First-principles data

Interstitial phosphorus (Pᵢ) diffusion in Ir (Fm-3m) was studied in DFT-r2SCAN (remark: not checked against measurements; the small cell strains the interstitial, raising its energy; the small cell strains the saddle, raising its energy), where its 3D migration energy barrier E_m without zero-point correction equals 2.28 eV and its migration energy for three-dimensional diffusion including zero-point energy equals 2.26 eV. Interstitial argon (Arᵢ) diffusion in AlRu (Pm-3m) was studied in r²SCAN+rVV10 on rescaled r²SCAN geometries (remark: not checked against measurements; the small cell strains the interstitial, raising its energy; the small cell strains the saddle, raising its energy; the barrier differs much at the rougher settings that chose the path), where its 3D migration energy barrier E_m without zero-point correction equals 0.08 eV and its energy barrier to diffusion in 3D with zero-point vibrational energy from r2SCAN equals 0.07 eV. Within PBEsol on rescaled r²SCAN geometries, interstitial hydrogen (Hᵢ) diffusion in Al₂Cu (I4/mcm) (remark: not checked against measurements; in at least one functional the barrier is too small to resolve) is found to have a 3D migration energy barrier E_m without zero-point correction of 0.44 eV and an energy barrier to diffusion in 3D with zero-point vibrational energy from r2SCAN of 0.36 eV. N migration by the interstitial mechanism in Hf (P63/mmc) was studied in r²SCAN+rVV10 on rescaled r²SCAN geometries (remark: the same calculation in r2SCAN missed its lab check on diffusivities), where its 3D migration energy barrier E_m without zero-point correction equals 2.86 eV and its energy barrier to diffusion in 3D with zero-point vibrational energy from r2SCAN equals 2.85 eV. H migration by the interstitial mechanism in Mo (Im-3m) was studied in RPBE on rescaled r²SCAN geometries (remark: the same calculation in r2SCAN missed its lab check on activation energies), where its 3D migration energy barrier E_m without zero-point correction equals 0.16 eV and its energy barrier to diffusion in 3D with zero-point vibrational energy from r2SCAN equals 0.11 eV. Within r²SCAN+rVV10 on rescaled r²SCAN geometries, interstitial hydrogen (Hᵢ) diffusion in CTa (Fm-3m) (remark: not checked against measurements) is found to have a 3D migration energy barrier E_m without zero-point correction of 0.43 eV and an energy barrier to diffusion in 3D with zero-point vibrational energy from r2SCAN of 0.30 eV. Interstitial sulfur (Sᵢ) diffusion in NiSi (Pnma) (stable configuration: substitutional S on the Ni sublattice plus the ejected Ni atom) was studied in RPBE on rescaled r²SCAN geometries (remark: not checked against measurements; the small cell strains the saddle, raising its energy; an unconverged hop may be higher; a lower path may have been missed), where its 3D migration energy barrier E_m without zero-point correction equals 1.37 eV and its energy barrier to diffusion in 3D with zero-point vibrational energy from r2SCAN equals 1.36 eV. Within RPBE on rescaled r²SCAN geometries, interstitial nitrogen (Nᵢ) diffusion in Al₃Sc (Pm-3m) (remark: not checked against measurements) is found to have a 3D migration energy barrier E_m without zero-point correction of 0.92 eV and an energy barrier to diffusion in 3D with zero-point vibrational energy from r2SCAN of 0.91 eV. Interstitial hydrogen (Hᵢ) diffusion in CV (Fm-3m) was studied in DFT-r2SCAN (remark: not checked against measurements; run without spin, though r2SCAN would give the crystal moments), where its 3D migration energy barrier E_m without zero-point correction equals 0.39 eV and its migration energy for three-dimensional diffusion including zero-point energy equals 0.28 eV. Within DFT-r2SCAN, interstitial oxygen (Oᵢ) diffusion in W (Pm-3n) (remark: this method missed its lab check on diffusivities) is found to have a 3D migration energy barrier E_m without zero-point correction of 1.20 eV and a migration energy for three-dimensional diffusion including zero-point energy of 1.17 eV. H migration by the interstitial mechanism in Ta2AlC (P63/mmc) was studied in RPBE on rescaled r²SCAN geometries (remark: not checked against measurements), where its 3D migration energy barrier E_m without zero-point correction equals 2.46 eV and its energy barrier to diffusion in 3D with zero-point vibrational energy from r2SCAN equals 2.56 eV. Within RPBE on rescaled r²SCAN geometries, interstitial hydrogen (Hᵢ) diffusion in RhSi (Pnma) (remark: not checked against measurements) is found to have a 3D migration energy barrier E_m without zero-point correction of 0.45 eV and an energy barrier to diffusion in 3D with zero-point vibrational energy from r2SCAN of 0.48 eV. Interstitial fluorine (Fᵢ) diffusion in HfN (Fm-3m) was studied in r²SCAN+rVV10 on rescaled r²SCAN geometries (remark: not checked against measurements), where its 3D migration energy barrier E_m without zero-point correction equals 1.94 eV and its energy barrier to diffusion in 3D with zero-point vibrational energy from r2SCAN equals 1.91 eV. Within PBEsol on rescaled r²SCAN geometries, interstitial sulfur (Sᵢ) diffusion in Cu (Fm-3m) (remark: not checked against measurements; the small cell strains the saddle, raising its energy) is found to have a 3D migration energy barrier E_m without zero-point correction of 0.63 eV and an energy barrier to diffusion in 3D with zero-point vibrational energy from r2SCAN of 0.61 eV. O migration by the interstitial mechanism in Rh (Fm-3m) was studied in PBEsol on rescaled r²SCAN geometries (remark: the same calculation in r2SCAN missed its lab check on diffusivities), where its 3D migration energy barrier E_m without zero-point correction equals 1.58 eV and its energy barrier to diffusion in 3D with zero-point vibrational energy from r2SCAN equals 1.54 eV. Interstitial boron (Bᵢ) diffusion in Al₃Ti (I4/mmm) was studied in r²SCAN+rVV10 on rescaled r²SCAN geometries (remark: not checked against measurements), where its 3D migration energy barrier E_m without zero-point correction equals 2.04 eV and its energy barrier to diffusion in 3D with zero-point vibrational energy from r2SCAN equals 2.02 eV. Within DFT-r2SCAN, interstitial hydrogen (Hᵢ) diffusion in Ni₂Si (Pnma) (remark: not checked against measurements; reaching this path from the most stable site may cost more) is found to have a 3D migration energy barrier E_m without zero-point correction of 0.49 eV and a migration energy for three-dimensional diffusion including zero-point energy of 0.53 eV. Within DFT-r2SCAN, interstitial hydrogen (Hᵢ) diffusion in Re (P6₃/mmc) (remark: this method missed its lab check on activation energies) is found to have a 3D migration energy barrier E_m without zero-point correction of 0.72 eV and a migration energy for three-dimensional diffusion including zero-point energy of 0.79 eV. Interstitial hydrogen (Hᵢ) diffusion in Al₃Ni₂ (P-3m1) was studied in r²SCAN+rVV10 on rescaled r²SCAN geometries (remark: not checked against measurements), where its 3D migration energy barrier E_m without zero-point correction equals 0.67 eV and its energy barrier to diffusion in 3D with zero-point vibrational energy from r2SCAN equals 0.64 eV. Interstitial oxygen (Oᵢ) diffusion in NTi (Fm-3m) was studied in DFT-r2SCAN (remark: not checked against measurements), where its 3D migration energy barrier E_m without zero-point correction equals 1.30 eV and its migration energy for three-dimensional diffusion including zero-point energy equals 1.25 eV. N migration by the interstitial mechanism in Ru (P63/mmc) was studied in RPBE on rescaled r²SCAN geometries (remark: the same calculation in r2SCAN missed its lab check on diffusivities), where its 3D migration energy barrier E_m without zero-point correction equals 1.11 eV and its energy barrier to diffusion in 3D with zero-point vibrational energy from r2SCAN equals 1.11 eV. Interstitial hydrogen (Hᵢ) diffusion in AlNi₃ (Pm-3m) was studied in PBEsol on rescaled r²SCAN geometries (remark: not checked against measurements; run without spin, though r2SCAN would give the crystal moments), where its 3D migration energy barrier E_m without zero-point correction equals 1.19 eV and its energy barrier to diffusion in 3D with zero-point vibrational energy from r2SCAN equals 1.24 eV. Within DFT-r2SCAN, interstitial nitrogen (Nᵢ) diffusion in Pd₂Si (P-62m) (remark: not checked against measurements) is found to have a 3D migration energy barrier E_m without zero-point correction of 1.74 eV and a migration energy for three-dimensional diffusion including zero-point energy of 1.75 eV. Interstitial nitrogen (Nᵢ) diffusion in Pt (Fm-3m) was studied in r²SCAN+rVV10 on rescaled r²SCAN geometries (remark: the same calculation in r2SCAN missed its lab check on diffusivities; run without spin, though r2SCAN would give the crystal moments), where its 3D migration energy barrier E_m without zero-point correction equals 1.82 eV and its energy barrier to diffusion in 3D with zero-point vibrational energy from r2SCAN equals 1.78 eV. Interstitial sulfur (Sᵢ) diffusion in Pd (Fm-3m) was studied in DFT-r2SCAN (remark: not checked against measurements; run without spin, though r2SCAN would give the crystal moments), where its 3D migration energy barrier E_m without zero-point correction equals 1.10 eV and its migration energy for three-dimensional diffusion including zero-point energy equals 1.08 eV. Within DFT-r2SCAN, interstitial carbon (Cᵢ) diffusion in Si₂Ti (Fddd) (remark: not checked against measurements; the barrier for three-dimensional diffusion is at rougher settings) is found to have a 3D migration energy barrier E_m without zero-point correction of 1.08 eV and a migration energy for three-dimensional diffusion including zero-point energy of 1.06 eV. Within PBEsol on rescaled r²SCAN geometries, interstitial hydrogen (Hᵢ) diffusion in AlTi (P4/mmm) (remark: not checked against measurements; run without spin, though r2SCAN would give the crystal moments) is found to have a 3D migration energy barrier E_m without zero-point correction of 0.86 eV and an energy barrier to diffusion in 3D with zero-point vibrational energy from r2SCAN of 0.86 eV. Within DFT-r2SCAN, interstitial oxygen (Oᵢ) diffusion in AlIr (Pm-3m) (remark: not checked against measurements; the real crystal is probably full of vacancies, unlike this ideal one) is found to have a 3D migration energy barrier E_m without zero-point correction of 0.23 eV and a migration energy for three-dimensional diffusion including zero-point energy of 0.20 eV. Interstitial oxygen (Oᵢ) diffusion in Zr (P6₃/mmc) was studied in RPBE on rescaled r²SCAN geometries (remark: the same calculation in r2SCAN missed its lab check on diffusivities), where its 3D migration energy barrier E_m without zero-point correction equals 1.73 eV and its energy barrier to diffusion in 3D with zero-point vibrational energy from r2SCAN equals 1.72 eV. Within DFT-r2SCAN, interstitial oxygen (Oᵢ) diffusion in Ti (P6₃/mmc) (remark: this method missed its lab check on diffusivities) is found to have a 3D migration energy barrier E_m without zero-point correction of 2.25 eV and a migration energy for three-dimensional diffusion including zero-point energy of 2.23 eV. Interstitial fluorine (Fᵢ) diffusion in Al₂Au (Fm-3m) was studied in DFT-r2SCAN (remark: not checked against measurements; the barrier differs much at the rougher settings that chose the path; in at least one functional the barrier is too small to resolve), where its 3D migration energy barrier E_m without zero-point correction equals 0.22 eV and its migration energy for three-dimensional diffusion including zero-point energy equals 0.19 eV. Interstitial hydrogen (Hᵢ) diffusion in Ni₃Si (Pm-3m) was studied in RPBE on rescaled r²SCAN geometries (remark: not checked against measurements), where its 3D migration energy barrier E_m without zero-point correction equals 1.23 eV and its energy barrier to diffusion in 3D with zero-point vibrational energy from r2SCAN equals 1.23 eV.